Computed values

| Compound | Symmetry | Theory | Cell volume per atom [Å3/atom] |
|---|---|---|---|
| BaSr2Ge3O9 | P-1, triclinic | r²SCAN | 15.5 |